Within revPBE, GaTaC2 (space group P3m1) is found to have a ΔH$_f$ of 0.3 eV per atom.